First-principles data

| formula | functional | remark | rate per path of hopping in the easiest direction (25 °C) [s⁻¹] | rate per path of hopping in the easiest direction (100 °C) [s⁻¹] | rate per path of hopping in the easiest direction (250 °C) [s⁻¹] | rate per path of hopping in the easiest direction (400 °C) [s⁻¹] |
|---|---|---|---|---|---|---|
| lone Ru adatom on a double pseudomorphic Ir layer supported on Ru(0001) | transition-state theory on RPBE with r2SCAN+rVV10's prefactor | not checked against measurements; functionals disagree on its spin; the added element's arrangement is assumed | 2.2e+06 | 3.7e+07 | 9.2e+08 | 5.4e+09 |
| a single Cu adatom on Cu(111) under 3% of biaxial tension | transition-state theory on PBEsol with r2SCAN+rVV10's prefactor | not checked against measurements; only a scale, as the barrier is under 3 kT | 1.6e+11 | 2.7e+11 | 4.8e+11 | 6.7e+11 |